We ran r²SCAN on hexagonal Pa₂CoP₂ (P6₃/mmc) and found that its calculated density is 10.40 g/cm³, its decomposition energy (negative if stable) is -9 meV per atom, its E_coh is 6.10 eV atom⁻¹ and its Fermi-level density of states is 0.92 per eV per atom.
We ran GGA-PBE on CsCl-type RhIn (Pm-3m) and found that its net spin moment is 0.00 Bohr magnetons per atom.